Computed values

With r²SCAN, we obtain for a $\mathrm{Y_{Hf}}$-$\mathrm{C_{O}}$ pair in m-hafnium oxide (energetically preferred configuration in each charge state) (remark: the supercell may bias an open shell's anisotropy; not checked against measurements) a lowest principal value of the elastic dipole (positive if it expands the crystal) (charge +2, Fermi level at the valence band top) of -1.2 eV, a middle principal value of the elastic dipole (positive if it expands the crystal) (charge +2, Fermi level at the valence band top) of 11.2 eV and a highest principal value of the elastic dipole (positive if it expands the crystal) (charge +2, Fermi level at the valence band top) of 12.9 eV.
With DD-r²SCAN, we obtain for a $\mathrm{Ga_{Hf}}$-$\mathrm{C_{O}}$ pair in ordered Hf$_{0.5}$Zr$_{0.5}$O$_{2}$ (space group Pc) (chemically ordered alloy, most stable configuration at every charge state) (remark: not checked against measurements) a lowest principal value of the elastic dipole (positive if it expands the crystal) (charge -3, Fermi level at the valence band top) of 5.1 eV, a middle principal value of the elastic dipole (positive if it expands the crystal) (charge -3, Fermi level at the valence band top) of 16.7 eV and a highest principal value of the elastic dipole (positive if it expands the crystal) (charge -3, Fermi level at the valence band top) of 22.2 eV.
Calculations on Li on Al's site next to Mg on Al's site in wurtzite AlN (space group P63mc) (in its lowest form at each charge) with r²SCAN (remark: the spin is unsure; not checked against measurements) yield a lowest principal value of the elastic dipole (positive if it expands the crystal) (charge 0) of 7.3 eV, a middle principal value of the elastic dipole (positive if it expands the crystal) (charge 0) of 13.8 eV and a highest principal value of the elastic dipole (positive if it expands the crystal) (charge 0) of 14.4 eV.
With PBEsol, we obtain for interstitial Pt in alpha-quartz GeO2 (space group P3121) (in the lowest form on its migration path) (remark: a rival form or path lies close; not checked against measurements) a lowest principal value of the elastic dipole (positive if it expands the crystal) (charge 0) of 2.3 eV, a middle principal value of the elastic dipole (positive if it expands the crystal) (charge 0) of 2.9 eV and a highest principal value of the elastic dipole (positive if it expands the crystal) (charge 0) of 7.3 eV.
With r²SCAN, we obtain for a $\mathrm{Vac_{Zr}}$-$\mathrm{Nb_{Zr}}$ pair in monoclinic zirconia (energetically preferred configuration in each charge state) (remark: the supercell may bias an open shell's anisotropy; not checked against measurements) a lowest principal value of the elastic dipole (positive if it expands the crystal) (charge -4, Fermi level at the valence band top) of 2.1 eV, a middle principal value of the elastic dipole (positive if it expands the crystal) (charge -4, Fermi level at the valence band top) of 5.3 eV and a highest principal value of the elastic dipole (positive if it expands the crystal) (charge -4, Fermi level at the valence band top) of 19.9 eV.
Calculations on a $\mathrm{Si_{C}}$-$\mathrm{O_{C}}$ pair in 4H-silicon carbide (space group P6$_{3}$mc) (energetically preferred configuration in each charge state) with DD-r²SCAN (remark: not checked against measurements) yield a lowest principal value of the elastic dipole (positive if it expands the crystal) (charge +2, Fermi level at the valence band top) of 11.6 eV, a middle principal value of the elastic dipole (positive if it expands the crystal) (charge +2, Fermi level at the valence band top) of 23.0 eV and a highest principal value of the elastic dipole (positive if it expands the crystal) (charge +2, Fermi level at the valence band top) of 31.7 eV.
With HSE06, we obtain for a $\mathrm{Vac_{Ga}}$-$\mathrm{Ti_{Ga}}$ pair in β-gallium oxide (space group C2/m) (energetically preferred configuration in each charge state) (remark: the spin is unsure; the supercell may bias an open shell's anisotropy; not checked against measurements) a lowest principal value of the elastic dipole (positive if it expands the crystal) (charge +1, Fermi level at the valence band top) of -6.0 eV, a middle principal value of the elastic dipole (positive if it expands the crystal) (charge +1, Fermi level at the valence band top) of 2.0 eV and a highest principal value of the elastic dipole (positive if it expands the crystal) (charge +1, Fermi level at the valence band top) of 4.7 eV.
Calculations on a $\mathrm{P_{Si}}$-$\mathrm{N_{O}}$ pair in zircon (ZrSiO$_{4}$) (energetically preferred configuration in each charge state) with r²SCAN (remark: not checked against measurements) yield a lowest principal value of the elastic dipole (positive if it expands the crystal) (charge -2, Fermi level at the valence band top) of 8.4 eV, a middle principal value of the elastic dipole (positive if it expands the crystal) (charge -2, Fermi level at the valence band top) of 9.6 eV and a highest principal value of the elastic dipole (positive if it expands the crystal) (charge -2, Fermi level at the valence band top) of 22.3 eV.
With DD-r²SCAN, we obtain for a $\mathrm{Te_{Si}}$-$\mathrm{As_{Si}}$ pair in c-silicon (energetically preferred configuration in each charge state) a lowest principal value of the elastic dipole (positive if it expands the crystal) (charge +1, Fermi level at the valence band top) of 6.8 eV, a middle principal value of the elastic dipole (positive if it expands the crystal) (charge +1, Fermi level at the valence band top) of 6.8 eV and a highest principal value of the elastic dipole (positive if it expands the crystal) (charge +1, Fermi level at the valence band top) of 14.9 eV.
Calculations on a $\mathrm{O_{N}}$-$\mathrm{Cd_{Ga}}$ pair in wurtzite gallium nitride (space group P6$_{3}$mc) (energetically preferred configuration in each charge state) with DD-r²SCAN (remark: not checked against measurements) yield a lowest principal value of the elastic dipole (positive if it expands the crystal) (charge 0) of 9.8 eV, a middle principal value of the elastic dipole (positive if it expands the crystal) (charge 0) of 10.3 eV and a highest principal value of the elastic dipole (positive if it expands the crystal) (charge 0) of 10.6 eV.
Calculations on a $\mathrm{Ga_{Mg}}$-$\mathrm{B_{Mg}}$ pair in cubic magnesium oxide (space group Fm$\bar{3}$m) (energetically preferred configuration in each charge state) with DD-r²SCAN (remark: not checked against measurements) yield a lowest principal value of the elastic dipole (positive if it expands the crystal) (charge +2, Fermi level at the valence band top) of -0.9 eV, a middle principal value of the elastic dipole (positive if it expands the crystal) (charge +2, Fermi level at the valence band top) of 0.9 eV and a highest principal value of the elastic dipole (positive if it expands the crystal) (charge +2, Fermi level at the valence band top) of 7.1 eV.
With HSEsol, we obtain for a $\mathrm{Al_{Si}}$-$\mathrm{Al_{Si}}$ pair in orthorhombic disilicon dinitride oxide (space group Cmc2$_{1}$) (energetically preferred configuration in each charge state) (remark: the supercell may bias an open shell's anisotropy; not checked against measurements) a lowest principal value of the elastic dipole (positive if it expands the crystal) (charge 0) of 6.6 eV, a middle principal value of the elastic dipole (positive if it expands the crystal) (charge 0) of 12.1 eV and a highest principal value of the elastic dipole (positive if it expands the crystal) (charge 0) of 16.4 eV.
Calculations on a $\mathrm{Ge_{i}}$ center in fluorite calcium fluoride (at the energy minimum of the migration path) with PBEsol (remark: depends on the cell's size; not checked against measurements) yield a lowest principal value of the elastic dipole (positive if it expands the crystal) (charge +2, Fermi level at the valence band top) of 12.3 eV, a middle principal value of the elastic dipole (positive if it expands the crystal) (charge +2, Fermi level at the valence band top) of 12.3 eV and a highest principal value of the elastic dipole (positive if it expands the crystal) (charge +2, Fermi level at the valence band top) of 12.8 eV.
With PBEsol, we obtain for a $\mathrm{Vac_{Y}}$-$\mathrm{La_{Y}}$ pair in cubic yttrium oxide (at the energy minimum of the migration path) (remark: a rival form or path lies close; not checked against measurements) a lowest principal value of the elastic dipole (positive if it expands the crystal) (charge -3, Fermi level at the valence band top) of 13.7 eV, a middle principal value of the elastic dipole (positive if it expands the crystal) (charge -3, Fermi level at the valence band top) of 18.4 eV and a highest principal value of the elastic dipole (positive if it expands the crystal) (charge -3, Fermi level at the valence band top) of 26.3 eV.
With HSEsol, we obtain for a $\mathrm{H_{i}}$-$\mathrm{Vac_{Si}}$ pair in quartz (silica) (space group P3$_{2}$21) (energetically preferred configuration in each charge state) (remark: depends on the cell's size; not checked against measurements) a lowest principal value of the elastic dipole (positive if it expands the crystal) (charge -1, Fermi level at the valence band top) of -24.9 eV, a middle principal value of the elastic dipole (positive if it expands the crystal) (charge -1, Fermi level at the valence band top) of -6.6 eV and a highest principal value of the elastic dipole (positive if it expands the crystal) (charge -1, Fermi level at the valence band top) of 3.8 eV.
Calculations on a $\mathrm{Te_{Sb}}$-$\mathrm{Ga_{Sb}}$ pair in gallium antimonide-I (energetically preferred configuration in each charge state) with DD-r²SCAN (remark: not checked against measurements) yield a lowest principal value of the elastic dipole (positive if it expands the crystal) (charge -1, Fermi level at the valence band top) of -2.1 eV, a middle principal value of the elastic dipole (positive if it expands the crystal) (charge -1, Fermi level at the valence band top) of -1.9 eV and a highest principal value of the elastic dipole (positive if it expands the crystal) (charge -1, Fermi level at the valence band top) of -1.4 eV.
Calculations on a $\mathrm{Si_{Ga}}$-$\mathrm{N_{As}}$ pair in ZB gallium arsenide (energetically preferred configuration in each charge state) with r²SCAN yield a lowest principal value of the elastic dipole (positive if it expands the crystal) (charge -1, Fermi level at the valence band top) of -19.4 eV, a middle principal value of the elastic dipole (positive if it expands the crystal) (charge -1, Fermi level at the valence band top) of -15.0 eV and a highest principal value of the elastic dipole (positive if it expands the crystal) (charge -1, Fermi level at the valence band top) of 1.6 eV.
Calculations on N on O's site next to Ti on Hf's site in HfSiO4 (space group I41/amd) (in its lowest form at each charge) with r²SCAN (remark: not checked against measurements) yield a lowest principal value of the elastic dipole (positive if it expands the crystal) (charge +1, Fermi level at the valence band top) of -9.6 eV, a middle principal value of the elastic dipole (positive if it expands the crystal) (charge +1, Fermi level at the valence band top) of -3.4 eV and a highest principal value of the elastic dipole (positive if it expands the crystal) (charge +1, Fermi level at the valence band top) of 1.1 eV.
With DD-r²SCAN, we obtain for a $\mathrm{F_{O}}$-$\mathrm{F_{O}}$ pair in theta-alumina (space group C2/m) (energetically preferred configuration in each charge state) (remark: the supercell may bias an open shell's anisotropy; not checked against measurements) a lowest principal value of the elastic dipole (positive if it expands the crystal) (charge -1, Fermi level at the valence band top) of 2.1 eV, a middle principal value of the elastic dipole (positive if it expands the crystal) (charge -1, Fermi level at the valence band top) of 9.8 eV and a highest principal value of the elastic dipole (positive if it expands the crystal) (charge -1, Fermi level at the valence band top) of 24.7 eV.
Calculations on a $\mathrm{Vac_{Pt}}$-$\mathrm{In_{Pt}}$ pair in cubic platinum (space group Fm$\bar{3}$m) (at the energy minimum of the migration path) with PBEsol (remark: this method missed its lab check) yield a lowest principal value of the elastic dipole (positive if it expands the crystal) of -7.0 eV, a middle principal value of the elastic dipole (positive if it expands the crystal) of -4.8 eV and a highest principal value of the elastic dipole (positive if it expands the crystal) of -4.3 eV.
Calculations on a $\mathrm{Mo_{Sn}}$ center in rutile tin dioxide (space group P4$_{2}$/mnm) (energetically preferred configuration in each charge state) with DD-r²SCAN (remark: not checked against measurements) yield a lowest principal value of the elastic dipole (positive if it expands the crystal) (charge +2, Fermi level at the valence band top) of -11.4 eV, a middle principal value of the elastic dipole (positive if it expands the crystal) (charge +2, Fermi level at the valence band top) of -7.1 eV and a highest principal value of the elastic dipole (positive if it expands the crystal) (charge +2, Fermi level at the valence band top) of 0.0 eV.
Calculations on a $\mathrm{Vac_{Ni}}$-$\mathrm{Re_{Ni}}$ pair in cubic nickel (space group Fm$\bar{3}$m) (at the energy minimum of the migration path) with PBEsol (remark: a rival form or path lies close; the same calculation in RPBE missed its lab check) yield a lowest principal value of the elastic dipole (positive if it expands the crystal) of 0.2 eV, a middle principal value of the elastic dipole (positive if it expands the crystal) of 0.4 eV and a highest principal value of the elastic dipole (positive if it expands the crystal) of 0.4 eV.
Calculations on a $\mathrm{In_{As}}$ center in CuAu-I ordered In$_{0.5}$Ga$_{0.5}$As (space group P$\bar{4}$m2) (chemically ordered alloy, most stable configuration at every charge state) with r²SCAN (remark: the spin is unsure; not checked against measurements) yield a lowest principal value of the elastic dipole (positive if it expands the crystal) (charge +1, Fermi level at the valence band top) of -1.6 eV, a middle principal value of the elastic dipole (positive if it expands the crystal) (charge +1, Fermi level at the valence band top) of 5.7 eV and a highest principal value of the elastic dipole (positive if it expands the crystal) (charge +1, Fermi level at the valence band top) of 13.9 eV.
Calculations on a $\mathrm{N_{O}}$-$\mathrm{Ca_{La}}$ pair in rhombohedral perovskite lanthanum aluminate (energetically preferred configuration in each charge state) with r²SCAN (remark: rough, as the host's stress is far from linear; the supercell may bias an open shell's anisotropy; depends on the cell's size; not checked against measurements) yield a lowest principal value of the elastic dipole (positive if it expands the crystal) (charge +3, Fermi level at the valence band top) of 2.9 eV, a middle principal value of the elastic dipole (positive if it expands the crystal) (charge +3, Fermi level at the valence band top) of 9.1 eV and a highest principal value of the elastic dipole (positive if it expands the crystal) (charge +3, Fermi level at the valence band top) of 23.4 eV.
With r²SCAN, we obtain for a $\mathrm{Hf_{Si}}$-$\mathrm{Hf_{Si}}$ pair in beta-silicon nitride (energetically preferred configuration in each charge state) (remark: the supercell may bias an open shell's anisotropy; not checked against measurements) a lowest principal value of the elastic dipole (positive if it expands the crystal) (charge -1, Fermi level at the valence band top) of 28.3 eV, a middle principal value of the elastic dipole (positive if it expands the crystal) (charge -1, Fermi level at the valence band top) of 39.0 eV and a highest principal value of the elastic dipole (positive if it expands the crystal) (charge -1, Fermi level at the valence band top) of 54.2 eV.
Calculations on a $\mathrm{Na_{Zn}}$-$\mathrm{Ag_{Zn}}$ pair in zincite (zinc oxide) (energetically preferred configuration in each charge state) with HSE06 (remark: not checked against measurements) yield a lowest principal value of the elastic dipole (positive if it expands the crystal) (charge 0) of 9.2 eV, a middle principal value of the elastic dipole (positive if it expands the crystal) (charge 0) of 10.4 eV and a highest principal value of the elastic dipole (positive if it expands the crystal) (charge 0) of 13.5 eV.
Calculations on a $\mathrm{N_{O}}$-$\mathrm{Hf_{La}}$ pair in hexagonal lanthanum oxide (energetically preferred configuration in each charge state) with DD-r²SCAN (remark: not checked against measurements) yield a lowest principal value of the elastic dipole (positive if it expands the crystal) (charge 0) of -5.1 eV, a middle principal value of the elastic dipole (positive if it expands the crystal) (charge 0) of -5.1 eV and a highest principal value of the elastic dipole (positive if it expands the crystal) (charge 0) of -0.6 eV.
Calculations on Be on In's site next to Se on P's site in zinc-blende InP (space group F-43m) (in its lowest form at each charge) with DD-r²SCAN yield a lowest principal value of the elastic dipole (positive if it expands the crystal) (charge 0) of -8.2 eV, a middle principal value of the elastic dipole (positive if it expands the crystal) (charge 0) of -8.2 eV and a highest principal value of the elastic dipole (positive if it expands the crystal) (charge 0) of -6.4 eV.